r²SCAN+rVV10 run on P42/nmc tetragonal Hf0.5Zr0.5O2 containing 12.5% tin on the metal sites, relaxed lattice parameters and positions (zero stress), one Hf14Zr14Sn4O64 SQS, no configurational averaging finished: density = 8.121 g/cc, effective polar phonon frequency ω_eff = 193 cm^-1
DFT (PBEsol) run on orthorhombic titanium disilicide (TiSi2) (space group No. 70), titanium atoms randomly occupying silicon lattice sites, concentration 18% on the silicon sublattice, 11.9 per 100 sites overall (remark: a cell changed shape, which a film might not allow) finished: density = 4.29 g/cc, volume change relative to the perfect crystal with the same number of lattice sites (uncertainty at least 0.5 percentage points) = 4.0 %
r²SCAN+rVV10 run on polar Pca2₁ phase of Hf0.75Zr0.25O2 with 12.5 cat.% La and compensating vacancies on 3.12% of O sites, relaxed lattice parameters and positions (zero stress), one Hf21Zr7La4O62 SQS, no configurational averaging finished: density = 8.879 g/cc, effective polar phonon frequency ω_eff = 274 cm^-1
rev-vdW-DF2 run on solid C3H9NOSi (SMILES CC(C)=NO[SiH3]), crystal of discrete molecules packed in P21/c, 4 f.u. in the primitive cell finished: density = 1.183 g/cc, lattice parameter along the unique axis = 7.368 Å, lowest optical phonon frequency at q = 0 = 39 cm^-1
DFT (PBEsol) run on tetragonal tungsten silicide (WSi2) (space group No. 139), random vacancies on the W sublattice, concentration 37% on the tungsten sublattice, 12.2 per 100 sites overall (remark: many defects may have changed form on relaxing; a cell changed shape, which a film might not allow) finished: density = 7.42 g/cc, volume change relative to the perfect crystal with the same number of lattice sites (uncertainty at least 0.5 percentage points) = -3.4 %
r²SCAN+rVV10 run on (Zn, Zr)-codoped w-AlN with Zn on 16.7% and Zr on 16.7% of cation sites, (0001)-oriented film at -3% biaxial strain, single Al32Zn8Zr8N48 special quasirandom structure finished: density = 4.397 g/cc, effective polar phonon frequency normal to the c axis = 597 cm^-1, effective polar phonon frequency parallel to c = 507 cm^-1
r²SCAN+rVV10 run on ZrO2 in the polar orthorhombic Pca2_1 structure doped with Si at 3.12% of cation sites and containing uncompensated O vacancies at 3.12% of O sites, relaxed lattice parameters and positions (zero stress), one Zr31SiO62 SQS, no configurational averaging finished: density = 5.958 g/cc, effective polar phonon frequency ω_eff = 306 cm^-1
r²SCAN+rVV10 run on P21/c HfO2 with 12.5% of the cations replaced by Al and 12.5% by Ta, relaxed lattice parameters and positions (zero stress), one Hf24Al4Ta4O64 SQS, no configurational averaging finished: density = 9.580 g/cc, effective polar phonon frequency ω_eff = 341 cm^-1
r²SCAN+rVV10 run on (Zn, Ti)-codoped w-GaN with Zn on 8.33% and Ti on 8.33% of cation sites, (0001)-oriented film at -2% biaxial strain, single Ga40Zn4Ti4N48 special quasirandom structure finished: density = 6.090 g/cc, effective polar phonon frequency normal to the c axis = 568 cm^-1, effective polar phonon frequency parallel to c = 529 cm^-1
r²SCAN+rVV10 run on La-doped wurtzite GaN with La on 16.7% of cation sites, (0001)-oriented film at +2% biaxial strain, single Ga40La8N48 special quasirandom structure finished: density = 6.086 g/cc, effective polar phonon frequency normal to the c axis = 438 cm^-1, effective polar phonon frequency parallel to c = 413 cm^-1
r²SCAN+rVV10 run on wurtzite Al0.75Sc0.25N doped with Hf (6.25% of cation sites), charge-compensated by cation vacancies (2.08% of cation sites), (0001)-oriented film at +2% biaxial strain, single Al32Sc12Hf3N48 special quasirandom structure finished: density = 3.896 g/cc, effective polar phonon frequency normal to the c axis = 589 cm^-1, effective polar phonon frequency parallel to c = 423 cm^-1
r²SCAN+rVV10 run on tetragonal (P42/nmc) Hf0.5Zr0.5O2 with Y on 6.25% of the cation sites and compensating vacancies on 1.56% of the O sites, clamped to the polar phase's (001) plane at -3% biaxial strain, in its own lowest orientation, one quasi-random Hf15Zr15Y2O63 cell finished: density = 8.312 g/cc, effective polar phonon frequency ω_eff = 230 cm^-1
rev-vdW-DF2 run on solid Si3O2Cl8 (SMILES Cl[Si](Cl)(Cl)O[Si](Cl)(Cl)O[Si](Cl)(Cl)Cl), Pnma molecular crystal, 4 f.u. per primitive cell finished: density = 2.000 g/cc, smallest of the lattice parameters a, b and c = 6.164 Å, second-smallest lattice parameter, median(a, b, c) = 10.596 Å, largest lattice constant = 20.333 Å, lowest optical phonon frequency at q = 0 = 12 cm^-1
DFT (PBEsol) run on trigonal Ni-Al compound Ni2Al3 (space group No. 164), nickel atoms randomly occupying aluminum lattice sites, concentration 10% on the aluminum sublattice, 6.0 per 100 sites overall finished: density = 5.20 g/cc, volume change relative to the perfect crystal with the same number of lattice sites (uncertainty at least 0.5 percentage points) = -1.3 %
r²SCAN+rVV10 run on polar orthorhombic (Pca21) ZrO2 with Y on 6.25% of the cation sites and compensating vacancies on 1.56% of the O sites, (001) film at 0% biaxial strain, one quasi-random Zr30Y2O63 cell finished: density = 5.942 g/cc, effective polar phonon frequency ω_eff = 298 cm^-1
r²SCAN+rVV10 run on t-phase (P42/nmc) ZrO2 with Mo dopants on 12.5% and compensating vacancies on 6.25% of the cation sublattice, relaxed lattice parameters and positions (zero stress), one Zr26Mo4O64 SQS, no configurational averaging (remark: the tetragonal cell is distorted, and is tetragonal only on average) finished: density = 5.811 g/cc, effective polar phonon frequency ω_eff = 258 cm^-1